{"compound": "RuPt₄Pd₃ (100) surface", "space_group": "I4/mmm", "system": "thickness t = 9.7 Å", "method": "HSE06", "vacuum work function [eV]": 5.3}
{"compound": "Al2CO", "space_group": "R-3m", "system": "Ge substituting for Al (next to 6 C), 1 in 16", "method": "r²SCAN", "cell parameter a [Å]": 3.074, "c [Å]": 29.43, "average distance from the dopant site to its 6 nearest neighbors [Å]": 2.230, "ΔV_atom/V_atom [%]": 1.610}
{"compound": "Mg₂ZrPt₉", "space_group": "P4/mmm", "system": "Zn substituting for Pt (Zn_Pt) (site 1 of 4), substitution level 1/18", "method": "HSE06", "substitution energy E_sub [eV]": 0.2}
{"compound": "Rb₂MgHF₃", "space_group": "Immm", "method": "PBEsol", "remark": "without LO-TO splitting", "ω_max(Γ) [cm^-1]": 1135}
{"compound": "Ti4Ir2Co", "space_group": "R-3m", "system": "neutral Co-on-Ir antisite, 28-atom cell, from the pure elements", "method": "HSE06", "remark": "doubtful: it includes the strain energy of another functional's geometry", "E_f [eV]": 1.9}
{"compound": "Cu₃In", "space_group": "P6₃/mmc", "method": "PBEsol", "reflectance R at λ = 589 nm [%]": 70.43, "589 nm refractive index": 0.788, "extinction coefficient at 589 nm": 2.731, "193 nm refractive index": 1.063, "extinction coefficient at 193 nm": 1.864}
{"compound": "Zr₃Cr₈Al", "space_group": "P3m1", "system": "neutral Cr vacancy defect (v_Cr) (site 2 of 4), supercell of 36 atoms", "method": "HISS", "density of electronic states g(E) within roughly 0.4 eV on either side of the Fermi level [states/eV per atom]": 0.638}
{"compound": "CrWTiHf₂N₅", "space_group": "Imm2", "method": "PBEsol", "E_form [eV/atom]": -1.3}
{"compound": "lead metastannate", "space_group": "C2/c", "system": "neutral Sn vacancy defect (v_Sn) (site 1 of 2), relative to the pure elements, supercell of 40 atoms", "method": "r²SCAN", "E_f [eV]": 6.7}
{"compound": "Pd₆Zn₂B", "space_group": "Fm-3m", "method": "PET-MAD-S 1.6 (machine-learned potential)", "aggregate compressional wave velocity VP [km/s]": 4.704, "isotropic aggregate VS [km/s]": 2.378, "Debye temperature (elastic) [K]": 328.8}
{"compound": "O3-NaTiS2", "space_group": "R-3m", "system": "neutral Ti vacancy, 28-atom cell", "method": "HSE06", "density of electronic states g(E) within roughly 0.4 eV on either side of the Fermi level [states/eV per atom]": 0.286}
{"compound": "GaAl3N3As", "space_group": "P3m1", "method": "LDA", "density of electronic states g(E) within roughly 0.4 eV on either side of the Fermi level [states/eV per atom]": 0.126}
{"compound": "Y₃NiCu₂Al₃", "space_group": "P-62m", "method": "PBEsol", "density of electronic states g(E) within roughly 0.4 eV on either side of the Fermi level [states/eV per atom]": 0.744}
{"compound": "Sc₂TaB₂", "space_group": "C2/c", "method": "r²SCAN", "average distance d_avg from B to the 6 nearest atoms [Å]": 2.369}
{"compound": "Ca₆NbO₈", "space_group": "I4/mmm", "system": "neutral Nb self-interstitial (Nbᵢ), supercell of 30 atoms", "method": "PBEsol", "density of electronic states g(E) within roughly 0.4 eV on either side of the Fermi level [states/eV per atom]": 0.366}
{"compound": "VNi₇", "space_group": "Fm-3m", "system": "neutral vanadium-on-Ni antisite (next to 12 Ni), supercell of 32 atoms", "method": "r²SCAN", "density of electronic states g(E) within roughly 0.4 eV on either side of the Fermi level [states/eV per atom]": 1.050, "near-EF spin polarization [%]": -39.73, "net spin magnetization integrated over the cell [μ_B]": 4.464, "maximum atom-resolved spin moment [μ_B]": 0.822}
{"compound": "zirconium(IV) telluride (100) surface", "space_group": "C2/m", "system": "thickness t = 9.5 Å", "method": "optB88-vdW", "density of electronic states g(E) within roughly 0.2 eV on either side of the Fermi level [states/eV per atom]": 0.427}
{"compound": "MgNi₂P₂", "space_group": "I4/mmm", "system": "Al substituting for Ni (Al_Ni), substitution level 1/10", "method": "LDA", "remark": "doubtful: it includes the strain energy of another functional's geometry", "substitution energy E_sub [eV]": 1.5}
{"compound": "CsKAs₂F₈", "space_group": "C2", "method": "PBEsol+D3(BJ)", "reciprocal of the direction-averaged inverse hole effective mass [m_0]": 5.672, "formation energy referenced to the C2 phases of CsAsF₄ and KAsF₄ [meV atom⁻¹]": -0.670}
{"compound": "LiMgCl₂Br (100) surface", "space_group": "P2₁/m", "system": "thickness t = 12.5 Å", "method": "HSE06", "calculated Eg [eV]": 5.9}
{"compound": "Y₃Se₂ (10-11) surface", "space_group": "R-3c", "system": "thickness t = 14.2 Å", "method": "HSE06", "density of electronic states g(E) within roughly 0.2 eV on either side of the Fermi level [states/eV per atom]": 0.549}
{"compound": "TiNi₄", "space_group": "I4/m", "method": "MACE-MPA-0 (machine-learned potential)", "shear modulus (VRH average) [GPa]": 69.52, "VRH Young's modulus [GPa]": 183.6, "c11 [GPa]": 240.7, "c12 [GPa]": 127.6, "c13 [GPa]": 138.2, "c33 [GPa]": 242.2}
{"compound": "Ca2La2Ir8As5P3", "space_group": "Imm2", "method": "PET-OMat-S (machine-learned potential)", "remark": "doubtful: the cell and its end members may not have kept one structure", "formation energy referenced to the P4/mmm phases of CaLaIr₄P₄ and CaLaIr₄As₄ [meV atom⁻¹]": -5.898}
{"compound": "Rb₂GeClBr₃", "space_group": "Immm", "method": "LDA", "conduction-band effective mass [m_0]": 0.19}